Simulation summary

α-cristobalite-like CO2 / GW (G0W0@PBE) / theoretical band-gap energy: 9.78 eV
CoCrO3 (R3c, #161) / PBE+U / magnetization M: 0.60 μB per atom